First-principles data

compound & symmetry & case & method & remark & result \\
\hline
4H-carborundum & - & magnesium–magnesium defect pair ($\mathrm{Mg_{Si}}$–$\mathrm{Mg_{Si}}$), 4H polytype, charge 0, spin 2, on the hexagonal site of Si and the quasi-cubic site of Si, about C1 symmetry, nucleus: Si with 4 C at 1.82 to 1.89 Å, 1.82 Å from the atom with the most spin & PBEsol on HSE06 geometries & a state with opposed spins is lower; the ground state is unsure & Voronoi spin population of the atom 0.021 electrons \\
cobalt disilicide & - & [11$\bar{2}$]-oriented open step edge on the (111) face, CaF2 type, unreconstructed, intact Si-Co-Si terrace layer, step height 1 layer, vicinal plane (597), terrace width 13.2 Å, 3rd lowest-energy edge (PBEsol, midpoint μ), min. CN = 4 at Co, ΔN_Si = −1 per period vs. bulk + terraces & PBEsol & the same calculation in r2SCAN+rVV10 missed its lab check & ledge energy per edge period with μ at the mean of its pure-element bounds 2212 meV; step energy per unit length at chemical potentials midway between the pure-element limits 340.0 meV/Å; E$_{step}$ per period (Co-rich, μ_Co = μ of pure Co) 1775 meV; E$_{step}$ per period (Si-rich, μ_Si = μ of pure Si) 2650 meV \\
CH2C(N)NC adsorbed on Al/Ru-terminated RuAl(110) & - & - & rev-vdW-DF2 & - & net Bader charge of the adsorbate -1.53 e; work function change upon adsorption at one adsorbate per 1.01 nm² -0.02 eV; highest harmonic vibrational frequency of the adsorbate 3139 1/cm \\
o-hafnium(IV) oxide & Pca2$_{1}$ & aluminum–hydrogen defect pair ($\mathrm{Al_{Hf}}$–$\mathrm{H_{i}}$), charge 0, C1 symmetry, atom: the defect's H, with 1 O and 1 Hf as neighbours & r²SCAN & - & O–H–Hf bond angle 143 degrees; H···O distance to the nearest acceptor that the O–H bond points toward 1.83 Å; O···O distance to the nearest acceptor that the O–H bond points toward 2.73 Å; θ(O-H...O) to the closest acceptor in front of the O-H bond 151 degrees \\
amorphous 2:3:1 indium-gallium-zinc oxide & - & O atom (bonded to 1 In and 2 Ga; 2.56 Å from the defect) at an O vacancy holding one H (charge +1; as H on metal; the missing O was bonded to 2 In and 1 Ga; nearest metals Ga at 1.9 Å, In at 1.9 Å, In at 2.5 Å, Ga at 2.9 Å and Zn at 3.0 Å) & r²SCAN & not checked against measurements; a learned potential made the glass; without the cell's charged background, about 0.2 eV higher per unit of positive charge; with the core hole its sign may differ & initial-state chemical shift of the O 1s binding energy from its mean in the defect-free film 0.26 eV; initial-state oxygen 1s core-electron binding energy minus that of the same atom without the defect 0.55 eV \\
one Bi adatom at the A step of Pd(111), the step with a square microfacet & - & - & RPBE & the same calculation in r2SCAN+rVV10 missed its lab check on barriers; the slab's magnetism may be an artefact & energy barrier for adatom hops across the upper terrace 0.087 eV; E$_{a}$ for hopping along the step foot 0.371 eV; interlayer hopping barrier E$_{a}$, upper step edge → lower terrace 0.714 eV; ESB for a descending hop (descent transition state relative to terrace transition state) 0.733 eV; energy barrier for an adatom at the upper step edge to descend by exchange with a step-edge atom 0.216 eV; ESB for descent by exchange (descent transition state relative to terrace transition state) 0.236 eV \\
dizinc stannate & P4$_{1}$22 & gadolinium on the tin site & DD-RSH-CAM & this method missed its lab check & lowest stable charge state -1 e \\
the reaction TiBr4* → TiBr3* + Br* on Al-terminated γ-TiAl(110) precovered with 3.7 CH3CH(CH2)CH3 per nm² & - & 1.37 nm² cell & RPBE//rev-vdW-DF2 & the surface itself rearranges; may include the slab's own magnetism; the program warned about an electronic state; an adsorbed state may be short-lived; the layer rearranges into a higher form than its reference, and a lower one may exist; may include a further rebuilding of the surface; getting through the layer probably has a higher barrier; no saddle, as the path falls straight to the products; the reactant is unbound in this method, so this means little & energy of the highest point on the proposed path relative to the adsorbed reactant 2.00 eV \\
bare Mo(110) & - & band of the rock of CH3 bonded to N (the 2nd highest in wavenumber of 4 such; one mode per cell) at the reacting site before the step NMe2* → MeN=CH2* + H* (earlier: NMe2 is adsorbed alone), 1.1 nm² cell & rev-vdW-DF2 & not checked against measurements & IR intensity per cell with the field normal to the surface 0.0 km/mol \\
α-gallium mononitride & - & lithium–hydrogen defect pair ($\mathrm{Li_{Ga}}$–$\mathrm{H_{i}}$), charge +1, spin 1, about Cs symmetry, nucleus: N with 3 Ga at 1.95 to 1.99 Å and 1 Li at 2.05 Å, with the most spin, mean of 2 alike & DD-PBE0 on HSE06 geometries & - & ¹⁴N isotropic hyperfine coupling constant 10.3 MHz; nitrogen-14 anisotropic hyperfine parameter (A∥ − a)/2 16.0 MHz; ¹⁴N nuclear quadrupole coupling constant 3.78 MHz; Voronoi spin population of the atom 0.683 electrons \\
dimerized Ge(100) (2×1) with a monolayer of Cl, one on each dimer atom & - & surface Ge atom (bonded to Cl and 2 Ge, and to O of the adsorbate; 1.0 Å below the adsorbate-free surface's top heavy atom) beside reacted RuO4 (inserted into a surface bond), coverage 0.78 × 10¹⁴ cm⁻² & HSE06 ΔSCF on r2SCAN+rVV10 geometries & its lab check passed, but had no case like this; a 3p hole stands in for the 3d one; other products may be lower & Ge 3d5/2 core ionization energy (relative to the vacuum level of the surface with no adsorbate, calibrated using one experimental peak) 35.98 eV; Ge 3d5/2 core-level shift with respect to the substrate line 0.61 eV \\
adsorbed CH$_{3}$CH$_{2}$OH on Me-amd-precovered (2.5 nm⁻²) Rh(111) & - & 1.57 nm² cell, Me-amd: N,N'-dimethylacetamidinate & r2SCAN+rVV10//rev-vdW-DF2 & the same calculation in rev-vdW-DF2 missed its lab check on clean surfaces; the slab's lower magnetic state isn't used; the clean surface's cell may differ in width; it binds differently on the clean surface & adsorption energy relative to that on the clean surface (positive = destabilized) 0.01 eV \\
carbon & Fd$\bar{3}$m & sulfur–silicon defect pair ($\mathrm{S_{C}}$–$\mathrm{Si_{C}}$), charge -1, spin 1/2, about Cs symmetry, nucleus: C with 4 C at 1.53 to 1.59 Å, 4.55 Å from the atom with the most spin & r2SCAN on HSE06 geometries & - & Voronoi spin population of the atom 0.016 electrons \\
bromine transfer from adsorbed SiBrCl$_{2}$ to the Si-terminated HfSi(210) surface (b < c < a setting) to form adsorbed SiCl$_{2}$ & - & - & r2SCAN+rVV10//rev-vdW-DF2 & not checked against measurements & reaction energy at infinite separation of the adsorbed species -0.27 eV \\
wurtzite aluminium nitride & - & germanium–yttrium defect pair ($\mathrm{Ge_{Al}}$–$\mathrm{Y_{Al}}$), charge 0, spin 1/2, about C1 symmetry, nucleus: Al with 4 N at 1.87 to 1.90 Å, 3.17 Å from the atom with the most spin & HSE06 & this charge is never the stable one; the isotropic part lacks core polarization & smallest-magnitude principal component of A(²⁷Al) 18.7 MHz; intermediate-magnitude principal value of the ²⁷Al hyperfine tensor 19.1 MHz; largest-magnitude principal value of the ²⁷Al hyperfine tensor 23.8 MHz \\
InAlP2 (P-4m2) with Se on 6.25% of the P sites (1.4×10²¹ cm⁻³) & - & ordered alloy, periodic array of neutral dopants, at the undoped r2SCAN lattice, no spin-orbit coupling & r²SCAN & not checked against measurements; the sampled k-points may miss some valleys & Fermi level position above the CBM (pristine host, same electron density, compensating jellium) 0.383 eV \\
bare anatase TiO2(001) & - & etch step *TiCl + HCl(g) → *TiCl-Cl + H (on 1 O) (HCl splitting its H-Cl bond; once the site has reacted with 1 HCl), 1.28 nm² cell & RPBE//r2SCAN+rVV10 & not checked against measurements; the surface is metastable, as it has a lower form & E$_{ads}$ of the reactant prior to reaction (more negative = stronger binding) 0.15 eV \\
Al substituting for Hf at the 180° domain wall on (010) in ferroelectric orthorhombic (Pca2_1) HfO$_{2}$ & - & tetragonal pattern conserved, polar layers in registry, ε$_{biax}$ = -2% perpendicular to the polar axis, q = -1, defect at (0, 0, 0) in fractional coordinates of the non-polar parent cell, 52 Å² of wall per defect, O remains in its cation tetrahedron during motion & PBEsol on r2SCAN+rVV10 geometries & not checked against measurements & ΔE‡ for motion of the undefected domain wall, same area of wall 0.131 eV \\
O substituting for N near the interface of SiO$_{2}$ on Si$_{3}$N$_{4}$ & - & within a-Si$_{3}$N$_{4}$, 0.5 Å beyond interface 2, first shell of 3 Si & HISS & one site in one model; shallow levels aren't counted & most stable defect charge state with the Fermi energy at the amorphous Si$_{3}$N$_{4}$ valence-band edge 1 e; thermodynamically stable charge state for E$_{F}$ at the a-Si$_{3}$N$_{4}$ CBM -1 e \\
supported Nb_2 cluster on bare RuO$_{2}$(110) & - & lowest-energy structure found, surface reactions included & PBEsol & it reacts with the surface, and a lower structure may well be missing; the slab's magnetism may be an artefact & smallest Nb-Nb separation within the cluster 3.35 Å; nearest-neighbour distance to surface O 1.80 Å; Q$_{Bader}$ of the cluster 4.89 e; cluster-projected net spin moment, Hirshfeld scheme 0.0 μ_B; cluster/support interaction energy with the isolated cluster kept at its adsorbed geometry (positive for attraction) 19.20 eV \\
N vacancy near the interface of a Si$_{3}$N$_{4}$ layer on the polar faces of Al$_{0.25}$Ga$_{0.75}$N & - & d = 3.9 Å from interface 1 on the Al$_{0.25}$Ga$_{0.75}$N side, metal-polar Al$_{0.25}$Ga$_{0.75}$N (0001) contacting Si$_{3}$N$_{4}$, 4×Ga coordination & HSE06 & one site in one model & net spin magnetic moment in charge state +1 0.00 μ_B; shortest Ga···Ga separation across the vacancy, charge state +1 3.00 Å \\
pre-reaction complex of the gas-phase protolysis IrF$_{6}$ + PH$_{3}$ → Ir(PH$_{2}$)F$_{5}$ + HF & - & quartet PES & ωB97X-D3(BJ) & - & length of the Ir–F bond that is cleaved in the reaction 1.96 Å; Ir–F Mayer BO (bond cleaved in the reaction) 0.56; length of the H–P bond that is cleaved in the reaction 1.39 Å; H–P Mayer BO (bond cleaved in the reaction) 0.95; Ir–P separation for the bond created by the reaction 3.25 Å; MBO of the Ir–P bond that forms in the reaction 0.02 \\
Al$_{3}$Ni$_{5}$ & Cmmm & nitrogen–vacancy defect pair ($\mathrm{N_{i}}$–$\mathrm{V_{Ni}}$), Ni vacancy at the 4e site, setting with a < b & RPBE & not checked against measurements & relative formation energy of N (most stable site = 0) under extreme Ni-rich conditions, at which a native defect forms at no energy cost 0.43 eV; relative formation energy of N (most stable site = 0) under extreme Al-rich conditions, at which a native defect forms at no energy cost 0.11 eV; relative formation energy of N (most stable site = 0) at chemical potentials midway between the two limits 0.27 eV \\
a-InGaZnO$_{4}$ (low density, 4.75 g/cc) & - & O atom (neighbours Zn at 1.99 Å (which has 4 O), In at 2.03 Å (5 O), In at 2.08 Å (5 O)), defect-free quenched configuration #7, spectral broadening 1 eV, measured ZnO peak used as the energy calibration standard & r2SCAN with a full core hole & not checked against measurements; a learned potential made the glass & O K-edge absorption intensity at the top of peak 1 of 4 (as a cross section) 0.88 Mb; cross section at the 2nd of 4 maxima in the O K-edge NEXAFS 0.84 Mb; oxygen K-edge X-ray absorption cross section at peak 3 of 4 0.57 Mb; O K-edge XAS peak cross-section (peak 4 of 4) 0.37 Mb \\
the gas-phase dissociative ionization e⁻ + PdCpH → PdCp + H⁺ + 2 e⁻ & - & - & B2GP-PLYP-D3(BJ)//ωB97X-D3(BJ) & not checked against measurements; a structure keeps a stray imaginary mode & thermodynamic threshold (T = 0 K) 16.13 eV \\
near-interface V_O–N defect in the o-Hf$_{0.5}$Zr$_{0.5}$O$_{2}$(100)/a-SiO$_{2}$ stack & - & in o-Hf$_{0.5}$Zr$_{0.5}$O$_{2}$, 0.7 Å away from interface 1 & HSE06 & one site in one model; shallow levels aren't counted; the defect moves or rebonds away from this site; includes a wider rearrangement of the stack; a more oxidized form may be more stable; its depth differs with its charge & stable charge state with the Fermi level at the VBM of orthorhombic Hf$_{0.5}$Zr$_{0.5}$O$_{2}$ 5 e \\
ordered Hf$_{0.5}$Zr$_{0.5}$O$_{2}$ & Pc & strontium on the hafnium site, spin state with total moment 2 μB for defect charge +2 and 1 μB for defect charge +1 & DD-r2SCAN & the same atoms are lower as another defect & ΔQ (+2/+1) 3.48 amu^½ Å; largest atomic displacement between the +2 and +1 charge states 0.31 Å \\
the transition state of the gas-phase protolysis Rh(MeCp)(chd) + CH3OH → Rh(CH3O)(chd) + MeCpH & - & singlet path; MeCpH: 1-methylcyclopentadiene, chd: 1,3-cyclohexadiene & ωB97X-D3(BJ) & - & imaginary frequency magnitude 1185 1/cm; q$_{Hirshfeld}$ (first reactant fragment) 0.10 e \\
hydroxylated h-La$_{2}$O$_{3}$(0001) slab carrying 10.0 OH groups per nm² & - & band of the bend of OH bonded to two La and Mo (the lower in wavenumber of 2 such; one mode per cell) at the reacting site after the step O-H* + MoO2Cl2 → O-MoO2Cl* + HCl, computational cell 1.2 nm² in area & rev-vdW-DF2 & such values missed their lab check in r2SCAN+rVV10; one of several forms of this termination; the product may have lower forms & wave number (harmonic) 784 1/cm \\
SiH$_{2}$OCH(CH$_{3}$)$_{2}$(ads) → SiHOCH(CH$_{3}$)$_{2}$(ads) + H(ads) on Ti$_{5}$Si$_{3}$(0001) with mixed Si/Ti termination & - & - & harmonic transition-state theory on RPBE//rev-vdW-DF2 & the program warned about an electronic state; the barrier may be too low, as DFT didn't follow the whole path & log10 of the rate constant of the forward reaction in s⁻¹ at 200 °C 5.7; log10 of the rate constant of the forward reaction in s⁻¹ at 300 °C 7.0; log10 of the rate constant of the forward reaction in s⁻¹ at 400 °C 7.9; lg(k$_{rev}$/s⁻¹) at 300 °C, site-normalised, unit coverages 0.9 \\
amorphous Ga-Zn-O with Ga:Zn = 1:2 & - & hydroxyl's O at an O vacancy holding two H (charge +2) & HSE06 on r2SCAN geometries & such values missed their lab check; a learned potential made the glass; some sites include a lasting rearrangement of the glass & ¹⁷O C_Q magnitude (mean of 7 sites) 5.56 MHz; ¹⁷O NMR quadrupolar coupling magnitude abs(C_Q), lowest of 7 sites 4.44 MHz; largest absolute ¹⁷O NQCC (C_Q) of 7 oxygen sites 6.42 MHz; standard deviation (1σ) of the magnitude of the ¹⁷O quadrupolar coupling constant C_Q over 7 sites 0.77 MHz \\
water-induced Ge–Ge bond scission in the GeH$_{2}$(GeH$_{3}$)-GeH$_{3}$ cluster model of germanium in aqueous solution & - & 2 additional explicit water molecules, pure water, direct pathway without an adduct & LC-ωPBE-D3(BJ)/SMD//B3LYP-D4 & this method missed its lab check; the change with temperature is unreliable; ωB97M-V's barriers for Ge and SiGe are far above those from measured etch rates & log10(k$_{Eyring}$/s⁻¹) per bond at 80 °C in pure water -16.8; log10(k$_{Eyring}$/s⁻¹) per bond at 160 °C in pure water -12.7 \\